{"formula": "B2 RuGa", "sg": "Pm-3m", "case": "r2SCAN structure", "xc": "PBEsol + Boltzmann transport with a constant mean free path", "remark": "not checked against measurements", "three-axis average of the transverse orbital MR at a field-mean free path product of 100 T nm [%]": 0.32, "three-axis average of the transverse orbital MR at a field-mean free path product of 1000 T nm [%]": 13, "longitudinal orbital MR ratio [ρ(B) − ρ(0)]/ρ(0) at Bℓ = 100 T nm, three-axis mean [%]": 0.10, "longitudinal orbital MR ratio [ρ(B) − ρ(0)]/ρ(0) at Bℓ = 1000 T nm, three-axis mean [%]": 2.1}
{"formula": "hydrogenated amorphous SiC with 42 atomic percent hydrogen (simulated as Si40C44H60)", "case": "reaction Si-Si + HF → Si-F + H-Si of one molecule with one Si-Si bond, at one 2.49 Å bond picked for a low product, with the attacked Si bonded to 1 H, 2 C and 1 Si, and the leaving Si to 3 C and 1 Si at angles of 98°, 107° and 135° to the bond", "xc": "r2SCAN+rVV10", "remark": "this method missed its lab check on reaction energies; the glass is a bond-switching model", "energy of reaction from the separated gas molecule and glass, negative when energetically favored [eV]": -2.19}
{"formula": "elementary step BBB* → B2* + B* on the Si-terminated (011) surface of PtSi (axes b < a < c)", "xc": "rev-vdW-DF2", "remark": "not checked against measurements", "surface reaction energy ΔE, each adsorbate in its own cell [eV]": 1.00}
{"formula": "elementary step CH2CHCH2* → CH2CHCH* + H* at the Al/Rh-terminated (110) surface of RhAl", "xc": "rev-vdW-DF2", "TS C···H distance (bond cleavage) [Å]": 1.65, "absolute value of the transition-state imaginary frequency, frozen slab [cm⁻¹]": 786, "total net Bader charge of the adsorbed species in the TS geometry [e]": -0.79, "zero-point energy correction to the forward activation energy [eV]": -0.17}
{"formula": "wurtzite GaN", "sg": "P63mc", "case": "point defect Fe_i, charge +1, spin 3/2, about C3v symmetry, nucleus: N with 4 Ga at 1.94 to 2.09 Å and 1 Fe at 2.11 Å, 2.11 Å from the atom with the most spin, mean of 3 alike", "xc": "HSE06", "smallest-magnitude principal value of the ¹⁴N hyperfine tensor [MHz]": 3.24, "nitrogen-14 hyperfine interaction tensor eigenvalue with the middle absolute value [MHz]": 3.78, "¹⁴N hyperfine A-tensor eigenvalue with the largest absolute value [MHz]": 4.77, "core spin-polarisation contribution to the ¹⁴N Fermi contact term [MHz]": -0.30}
{"formula": "reaction Ni(iPr-amd)2* → Ni(CH3CH(CH3)NC(CH3)NC(CH3)CH3)(iPr-amd)* + H* on Al/Ni-terminated NiAl(110)", "case": "iPr-amd: N,N'-diisopropylacetamidinate", "xc": "optB88-vdW//rev-vdW-DF2", "remark": "this method puts whole depositions too far uphill", "surface reaction energy ΔE, each adsorbate in its own cell [eV]": -0.47}
{"formula": "gas-phase abstraction WH2Cp2 + NH2 → WHCp2 + NH3", "xc": "transition-state theory with Eckart tunneling on PBE0-D3(BJ)//ωB97X-D3(BJ)", "remark": "not checked against measurements; overstated, as the saddle lies below the reactants; strong spin-orbit coupling is left out", "base-10 logarithm of the limiting high-pressure rate constant k_∞ in cm³ molecule⁻¹ s⁻¹ at 100 °C": -10.8, "base-10 logarithm of the limiting high-pressure rate constant k_∞ in cm³ molecule⁻¹ s⁻¹ at 200 °C": -11.1, "base-10 logarithm of the limiting high-pressure rate constant k_∞ in cm³ molecule⁻¹ s⁻¹ at 300 °C": -11.3, "base-10 logarithm of the limiting high-pressure rate constant k_∞ in cm³ molecule⁻¹ s⁻¹ at 400 °C": -11.3}
{"formula": "TiSi2", "sg": "Cmcm", "case": "0.2 at.% Si-rich", "xc": "r2SCAN + dilute-defect thermodynamics", "remark": "this method missed its lab check on diffusion in compounds", "Q_eff for Si vacancy-mediated diffusion, ∥ b, 300 °C (E_f + E_m) [eV]": 3.12, "E_a^eff (Si_i, b axis, 300 °C), formation + migration [eV]": 5.26}
{"formula": "diamond(100)(2×1) + 4.0 H/nm², adsorbed on the bare symmetric-dimer surface", "case": "reaction 1/2 H2(g) → H(surface), 1.01 nm² supercell", "xc": "r2SCAN+rVV10", "remark": "this method missed its lab check on metals; r2SCAN+rVV10's magnetism here may be an artefact", "ΔE_r averaged over coverage from 0 to this value [eV]": -2.08, "incremental reaction energy, averaged from 2.0 per nm² up to this coverage [eV]": -2.07}
{"formula": "Σ43 (761)[-111] symmetric tilt grain boundary in fcc Al", "xc": "r²SCAN", "remark": "not checked against measurements; the work of separation may be too high", "work of separation per unit area [J/m2]": 1.75}
{"formula": "polar orthorhombic (Pca21) HfO2", "case": "film orientation (111), biaxial strain 0%, domain state: single, tensor axes: 1 = long axis, 3 = P direction from the fluorite reference", "xc": "PBEsol", "remark": "not checked against measurements", "second-order elastic constant C11 [GPa]": 395, "second-order elastic constant C22 [GPa]": 400, "second-order elastic constant C33 [GPa]": 390, "second-order elastic constant C23 [GPa]": 132, "second-order elastic constant C13 [GPa]": 120, "second-order elastic constant C12 [GPa]": 155}
{"formula": "gaseous Li(MeCp)", "case": "name: (methylcyclopentadienyl)lithium", "xc": "binary-encounter-Bethe (BEB) theory on Hartree-Fock orbitals with an ωB97M-V threshold", "remark": "not checked against measurements", "total electron ionization cross section at 8 eV [Å²]": 0.103, "total electron ionization cross section at 10 eV [Å²]": 1.18, "total electron ionization cross section at 12 eV [Å²]": 2.15, "total electron ionization cross section at 15 eV [Å²]": 3.79, "total electron ionization cross section at 20 eV [Å²]": 7.13, "total electron ionization cross section at 30 eV [Å²]": 11.8}